Computed values

Pt(111) on Mo2C(101) (ζ-Fe2N structure) | r2SCAN+rVV10 (remark: this method failed its lab check) | reversible work per unit area to separate the interface into two free surfaces 4.05 J/m^2
PbTe2 (Pa-3) | HSE06 + spin-orbit coupling | undoped Seebeck coefficient at 900 K in the density-of-states scattering model -4 μV/K
Hf2CrAl (P4/mmm) | r2SCAN meta-GGA | magnon stiffness 770 meV Å² | A_exch 3.1 pJ/m
Ba3Sr2Ag (Immm) | r2SCAN meta-GGA | cohesive energy 2.15 eV atom⁻¹ | DOS at E_F 1.06 per eV per atom | bare Sommerfeld coefficient 15.00 mJ/(mol K²) | density 3.39 g/cm^3
MnPdCu4 (C2/m) | r2SCAN + spin-orbit coupling | Mn orbital magnetic moment (spin quantization axis along b) 0.010 μ_B | Pd orbital magnetic moment (spin quantization axis along b) 0.011 μ_B | m_L(Mn) with the spin axis along [1 0 0.47] 0.011 μ_B | m_L(Pd) with the spin axis along [1 0 0.47] 0.015 μ_B
Y3ScS6 (P2_1/m) | r2SCAN + spin-orbit coupling | thermoelectric power of the undoped crystal at 600 K 55 μV/K | thermoelectric power of the undoped crystal at 900 K -14 μV/K
TiSnO4 (Cm), Sb on Sn's site, site 2a at 0.68 0 0.65, in the growth that favours it most | r2SCAN with HSE06 band edges | defect formation energy at the valence band maximum (q = 0) 0.35 eV
orthorhombic LaFeO3 (Pnma) | r2SCAN + spin-orbit coupling | MCA constant 0.056 MJ/m³ | magnetocrystalline anisotropy energy 0.021 meV per magnetic atom
Sr2IrAuAl4 (Amm2), iridium-193 Mössbauer spectra | r2SCAN meta-GGA | ΔE_Q(Ir) 3.42 mm/s | EFG V_zz (Ir) 22.2 ×10²¹ V/m² | η of the EFG at Ir 0.04
MgCoSb (P4/nmm) | r2SCAN + spin-orbit coupling | MCA constant -0.28 MJ/m³ | magnetocrystalline anisotropy energy -0.094 meV per magnetic atom
ZrMo2O8 (C2/m), O self-interstitial (O_i), in the growth that favours it most | r2SCAN+rVV10 with HSE06 band edges | defect formation energy at the valence band maximum (q = +4) -1.48 eV | defect formation energy at the valence band maximum (q = +3) -1.00 eV | defect formation energy at the valence band maximum (q = +2) -0.14 eV | defect formation energy at the valence band maximum (q = +1) 0.80 eV
Sn5TeS4 (C2/m), electron carriers | HSE06 + spin-orbit coupling | thermoelectric power at 600 K and a carrier density of 1e+21 cm⁻³ -60 μV/K
Rb2TiF6 (P63mc), holes | HSE06 + spin-orbit coupling (remark: The holes are so heavy that they may hop rather than move in bands, which the calculation assumes) | peak relaxation-time-normalized power factor at room temperature 6.2 ×10¹⁰ W/(m K² s) | peak relaxation-time-normalized power factor at 600 K 6.2 ×10¹⁰ W/(m K² s) | peak relaxation-time-normalized power factor at 900 K 5.7 ×10¹⁰ W/(m K² s)
Cu3Au2Al2 (C2/m) | r2SCAN meta-GGA | EFG V_zz (Au) 11.4 ×10²¹ V/m² | η of the EFG at Au 0.73 | magnitude of C_Q(Au) 151 MHz | highest-frequency Au NQR line 82.1 MHz
RuOCl2 (Immm) | r2SCAN+rVV10 shifted to the HSE06 gap | 589 nm absorption coefficient due to k-conserving transitions 6.4 per μm
amorphous Se39Sb24S21Te16 | r2SCAN meta-GGA | static relative permittivity ε_r 22.697
CoPdAu (P4/nmm) | r2SCAN + spin-orbit coupling | MCA constant 1.46 MJ/m³ | magnetocrystalline anisotropy energy 0.40 meV per magnetic atom | magnetocrystalline anisotropy field μ₀H_A 6.3 T | dimensionless magnetic hardness (κ) 2.33 | theoretical limit of the magnetic energy product (BH)_max 67 kJ/m³
LiPb(CO3)2 (R-3) | r2SCAN meta-GGA | ab-plane hole mass 3.8 m0
CaLa2MnO6 (R-3) | r2SCAN + spin-orbit coupling | m_L(Mn) with the spin axis along [−0.13 0.23 1] -0.016 μ_B | m_L(Mn) with the spin axis along [1 0.88 0] -0.014 μ_B
Sn2GeSe3 (Immm), tin-119 Mössbauer spectra | r2SCAN+rVV10 | η of the EFG at Sn 0.13
SrAuGa4 (Cmcm) | r2SCAN meta-GGA | magnitude of C_Q(Au) 42.0 MHz | highest-frequency Au NQR line 21.1 MHz
Rb2Fe2Cl7 (C2/m) | r2SCAN+U+rVV10 shifted to the HSE06 gap | real part of the refractive index at 589 nm with the electric field 4° off the a axis 0.42 | refractive index along the b axis at 589 nm 1.73 | refractive index approximately perpendicular to (001) at a wavelength of 589 nm 1.76
Mg8PdAu2 (C2/m), 197Au Mössbauer spectrum | r2SCAN meta-GGA | ΔE_Q(Au) 1.06 mm/s | EFG V_zz (Au) 8.95 ×10²¹ V/m² | η of the EFG at Au 0.85
Cs2RbHg2Br7 (I4/mmm) | r2SCAN+rVV10 | EFG V_zz (Hg) -5.32 ×10²¹ V/m² | η of the EFG at Hg 0.00 | magnitude of C_Q(Hg) 49.8 MHz | highest-frequency Hg NQR line 24.9 MHz